DFT results

crystal; case; functional; remark; result
wurtzite GaN with Sc on 41.7% of the cation sites; (0001) film at +2% biaxial strain, one quasi-random Ga28Sc20N48 cell, lowest unconstrained path found for polarization reversal in 48 formula units; r2SCAN+rVV10; not checked against measurements; switching barrier Eb 59.9 meV per formula unit
CaF + F channel of gas-phase CaF2 dissociation; -; PBE0-D3(BJ)//ωB97X-D3(BJ); not checked against measurements; dissociation energy at 0 K 5.82 eV
hydroxylated monoclinic ZrO2(-111), with 4.5 bridging OH per nm²; "reaction O-H* + Ru(tmm)(CO)3 → O-Ru(CO)3(tmm·H)* (Ru(tmm)(CO)3 = tricarbonyl(trimethylenemethane)ruthenium) at a full inhibitor layer of aniline (bound by aniline + OH* → C6H6N* + H2O; 2.3 per nm²), less one molecule per cell,, 1.33 nm² cell"; rev-vdW-DF2//r2SCAN+rVV10; "not checked against measurements; other bonds change too"; "ETS relative to the separated reactants 0.34 eV; ETS − EIS, with the adsorbed state as initial state (IS) 1.14 eV; ΔETS = ETS(with inhibitor) − ETS(without inhibitor), best site on each surface -0.05 eV; ΔE, separated reactants → adsorbed products 0.03 eV"
Si4O5N2 on (001) silicon; Si dangling bond (backed by three Si, a centre of the Pb family) near the interface, 0.9 Å into the Si from interface 1, total charge 0, reaction: Si-H + HF → Si-F + H2; HSE06 + transition-state theory with a kT/h prefactor; "one path at one site in one model; the reactants have a lower arrangement; not checked against measurements"; "log10 of the ZPE-corrected forward rate constant in s⁻¹ at 125 °C -3.5; log10 of the ZPE-corrected forward rate constant in s⁻¹ at 400 °C 3.4"